When ZnO (wurtzite), Na content 25% and Al content 25% of cation sites (unstressed, disorder represented by a single Zn24Na12Al12O48 quasirandom cell) is calculated with r2SCAN+rVV10, the effective number of nearest neighbors of Zn is 3.7, the average bond length of Zn is 1.961 Å, the effective number of nearest neighbors of Na is 4.0, the average bond length of Na is 2.204 Å, the effective number of nearest neighbors of Al is 3.7 and the average bond length of Al is 1.774 Å.
When vacancy-compensated Si-doped zinc-blende Zn0.67Mg0.33O (Si on 4.17% and vacancies on 4.17% of cation sites) (unstressed, disorder represented by a single Zn28Mg16Si2O48 quasirandom cell) is calculated with r2SCAN+rVV10, the effective number of nearest neighbors of Zn is 3.8, the average bond length of Zn is 1.959 Å, the effective number of nearest neighbors of Mg is 3.9, the average bond length of Mg is 1.955 Å, the effective number of nearest neighbors of Si is 4.0 and the average bond length of Si is 1.651 Å.